Task: estimate the rev-vdW-DF2 result for an R-type WSe₂ homobilayer with AbA BcB stacking (layers pressed together at 8 GPa, registry given from bottom to top, anions as capital letters) (remark: not checked against measurements).
Answer: energy of the valence band top measured from the vacuum level above -4.859 eV and CBM vs. vacuum (top surface) -3.936 eV